Simulation summary

[rev-vdW-DF2//r2SCAN+rVV10] clean Cu2O(111) surface, reaction CuCl(CO)* + CO(g) → CuCl(CO)2* at a top Cu atom (originally bonded to 1 O), in-plane supercell area: 1.24 nm2 (remark: not checked against measurements; a state may be metastable; its electronic state is in doubt): ΔE_rxn for the ligand-uptake step = -0.77 eV
[r2SCAN+rVV10] (110) surface of MgF2, reaction Mg(THF)* + THF(g) → Mg(THF)2* at a top Mg atom (originally bonded to 5 F), in-plane supercell area: 1.58 nm2 (remark: not checked against measurements; a state may be metastable): ΔE_rxn for the ligand-uptake step = 0.22 eV
[RPBE//r2SCAN+rVV10] F-terminated m-ZrO2(-111) (18.0 F nm⁻²), reaction Zr(SCH3)3* + F* + CH3SH(g) → Zr(SCH3)4* + HF(g) at a top Zr atom (originally bonded to 6 F; already out on the surface, 6.4 Å from its lattice site), on a reconstructed surface, cell area 1.33 nm² (remark: not checked against measurements; a state may be metastable; includes a rearrangement of the surface; the surface has many rebuilt forms, and lower ones may exist; the surface is metastable, as it has a lower form): ΔE_rxn for the ligand-uptake step = 1.06 eV
[ωB97M-V//r2SCAN+rVV10] (110) surface of NiF2, reaction Ni* + F* + SiH4(g) → NiH* + SiH3F(g) at a top Ni atom (originally bonded to 5 F), in-plane supercell area: 1.20 nm2 (remark: not checked against measurements): ΔE_rxn for the ligand-uptake step = 0.11 eV
[r2SCAN+rVV10] LaCl3(10-10), reaction La* + Cl* + C2H6(g) → La(C2H5)* + HCl(g) at a top La atom (originally bonded to 8 Cl), 1.96 nm² cell (remark: not checked against measurements): ΔE_rxn for the ligand-uptake step = 2.85 eV
[HSE06-D3(BJ)//r2SCAN+rVV10] fluorinated (111) surface of cubic bixbyite In2O3, 3.4 F atoms/nm², reaction In(NH2)* + F* + NH3(g) → In(NH2)2* + HF(g) at a top In atom (originally bonded to 3 O and 3 F), in-plane supercell area: 1.78 nm2 (remark: not checked against measurements): ΔE_rxn for the ligand-uptake step = 0.66 eV
[RPBE//r2SCAN+rVV10] HfF4 (amorphous), reaction HfH3* + F* + H2(g) → HfH4* + HF(g) at a top Hf atom (originally bonded to 6 F), in-plane supercell area: 1.39 nm2 (remark: not checked against measurements; includes a rearrangement of the surface; one site of one small amorphous model): ΔE_rxn for the ligand-uptake step = 2.10 eV
[HSE06-D3(BJ)//r2SCAN+rVV10] clean CaO(100) surface, reaction CaCl2* + TMEDA(g) → CaCl2(TMEDA)* (TMEDA = tetramethylethylenediamine) at a top Ca atom (originally bonded to 5 O), in-plane supercell area: 1.37 nm2 (remark: not checked against measurements; a state may be metastable): ΔE_rxn for the ligand-uptake step = -0.92 eV
[r2SCAN+rVV10] bare α-Al2O3(0001), reaction AlCl3(THF)* + THF(g) → AlCl3(THF)2* at a top Al atom (originally bonded to 3 O), 1.37 nm² cell (remark: not checked against measurements; a state may be metastable; crowded by its periodic images): ΔE_rxn for the ligand-uptake step = -0.94 eV
[r2SCAN+rVV10] GaF3 (amorphous), reaction Ga(C2H5)2* + F* + C2H6(g) → Ga(C2H5)3* + HF(g) at a top Ga atom (originally bonded to 5 F), in-plane supercell area: 1.39 nm2 (remark: not checked against measurements; a state may be metastable; one site of one small amorphous model): ΔE_rxn for the ligand-uptake step = 1.85 eV
[r2SCAN+rVV10] bare CuO(111), reaction Cu(Me2amd)* + H(Me2amd)(g) → Cu(Me2amd)2* + H* (on O) (Me2amd = N,N'-dimethylacetamidinate) at a top Cu atom (originally bonded to 3 O), 1.39 nm² cell (remark: not checked against measurements; a state may be metastable; crowded by its periodic images; r2SCAN+rVV10 distorts this crystal's cell): ΔE_rxn for the ligand-uptake step = -0.74 eV
[RPBE//r2SCAN+rVV10] (100) surface of LiF, reaction Li* + PEt3(g) → Li(PEt3)* at a top Li atom (originally bonded to 5 F), in-plane supercell area: 1.18 nm2 (remark: not checked against measurements): ΔE_rxn for the ligand-uptake step = 0.23 eV